crystal, space group, system, experiment, method, result
RuP3, Im-3, -, -, r2SCANh, ρ 5.03 g/cc; E_hull (compound itself excluded from the hull) 206 meV/atom
CaMn(CO₃)₂, R3̄, -, "density = 3.12 g/cm³ (kutnahorite, dolomite type, specific gravity)", r2SCAN+U, ρ 3.17 g/cc; E_hull (compound itself excluded from the hull) -1 meV/atom
Li₄Ba₃As₄, Immm, -, -, r2SCAN, ρ 4.58 g/cc; E_hull (compound itself excluded from the hull) -3 meV/atom; crystal binding energy relative to isolated atoms 3.29 eV per atom
MoFe₂B₂, P4/mbm, -, -, r2SCAN, ρ 7.81 g/cc; E_hull (compound itself excluded from the hull) 25 meV/atom; crystal binding energy relative to isolated atoms 5.80 eV per atom; electronic density of states at the Fermi level N(EF) 0.41 per eV per atom
NiVO3, R3c, -, -, r2SCAN, ρ 5.44 g/cc; E_hull (compound itself excluded from the hull) 46 meV/atom; crystal binding energy relative to isolated atoms 5.58 eV per atom
VCr₃SiB₄, Imm2, -, -, r2SCAN, ρ 5.92 g/cc; crystal binding energy relative to isolated atoms 5.43 eV per atom; electronic density of states at the Fermi level N(EF) 0.339 per eV per atom
CrN, P6̄m2, no spin, "CrN (NaCl type, Fm-3m): cohesive energy = 5.14 eV per atom; CrN (cubic, Fm-3m): density = 6.14 g/cm³ (theoretical)", r2SCAN, ρ 6.92 g/cc; crystal binding energy relative to isolated atoms 4.62 eV per atom; electronic density of states at the Fermi level N(EF) 0.724 per eV per atom
TlAuSe2, I-42d, -, -, r2SCAN+rVV10, ρ 8.17 g/cc; E_hull (compound itself excluded from the hull) 164 meV/atom; crystal binding energy relative to isolated atoms 2.97 eV per atom; electronic density of states at the Fermi level N(EF) 0.05 per eV per atom
K₂HgZn₂SnTe₆, C2/c, -, -, r2SCAN+rVV10, ρ 5.15 g/cc; E_hull (compound itself excluded from the hull) 26 meV/atom; crystal binding energy relative to isolated atoms 2.65 eV per atom
Ca₂PbGeTe₄, Cm, -, -, r2SCAN+rVV10, ρ 5.61 g/cc; E_hull (compound itself excluded from the hull) 32 meV/atom; crystal binding energy relative to isolated atoms 3.77 eV per atom
half-Heusler LiGaSn, F-43m, -, -, r2SCAN+rVV10, ρ 5.05 g/cc; crystal binding energy relative to isolated atoms 2.95 eV per atom; electronic density of states at the Fermi level N(EF) 0.026 per eV per atom
DyCu₂Si₂, P4/nmm, -, -, r2SCAN, ρ 7.42 g/cc; E_hull (compound itself excluded from the hull) 74 meV/atom; electronic density of states at the Fermi level N(EF) 0.33 per eV per atom